DFT results

Q: What does Stillinger-Weber (force field) give for Cd₄Zn₃S₅Te₂ (R3m) (+1% biaxial strain in the (0001) plane) (remark: without LO-TO splitting)?
A: The maximum zone-center phonon frequency (no LO-TO splitting) is 426 cm⁻¹.

Q: What does r²SCAN give for Sc₂H₂O₂SeS (Pm)?
A: The average distance from the Sc site to its 3 nearest neighbors is 2.202 Å.